DFT results

At the r2SCAN level, CeAgSb2 (P4/nmm) (remark: doubtful) shows a mean density of states in a window of roughly ±0.2 eV centred on EF of 1.048 states/eV per atom and a DOS spin polarization near EF of 82.68 %. According to PBE, Mn4ZnO8 (C2/m) (+2.4% biaxial strain in (001), no Poisson relaxation) has a mean nearest-neighbour distance of 1.963 Å, a shortest O nearest-neighbour distance of 1.924 Å and a d_max from O to its first coordination shell of 2.234 Å.